When a shorted capacitor of wurtzite Al0.67Sc0.33N (0001) between W(110) electrodes (8 cation planes thick, ordered alloy with zigzag chains of the rarer cation, bcc W strained to fit the film, abrupt single-domain model, with 1/3 N added for each outermost cation at its top interface, polarized toward the top interface, at the interface that the polarization points toward) is calculated with r2SCAN+rVV10 (remark: not checked against measurements), the number of contacts per unit area between film Al and electrode W atoms is 10.9 per nm², the d_min(Al_film–W_electrode) is 2.96 Å and the mean contact distance d(Al_film–W_electrode) is 3.16 Å.